First-principles data

We ran r2SCAN+rVV10//rev-vdW-DF2 on the elementary step Ru(CH3)F4* + * → RuF4* + CH3* on Ru(0001) (remark: the same calculation in rev-vdW-DF2 missed its lab check; further bonds break past the saddle) and found that its activation barrier from the adsorbed reactant is 0.21 eV.
When the reaction HCO* → CH* + O* on Mo(111) is calculated with rev-vdW-DF2 (remark: this method missed its lab check), the activation barrier from the adsorbed reactant is 0.42 eV.